DFT results

DFT (PBE) gives the (100) surface of Ag2CuAl (I-4m2) (7.7 Å film) a density of electronic states g(E) within roughly 0.2 eV on either side of the Fermi level of 0.407 states/eV per atom.